Calculated properties

| crystal | symmetry | system | functional | magnetic moment per atom [μB/atom] |
|---|---|---|---|---|
| TiAgAu | I4mm | on the lattice of TiPtAu | rev-vdW-DF2 | 0.1 |
| BaIrF6 | R-3m | -0.75% biaxial strain in the (11-20) plane | PBEsol | 0.1 |
| Mn3HgTe4 | P1 | - | HSE06 | 0.0 |
| ZrMnZn4 | F-43m | - | HSE12s | 0.4 |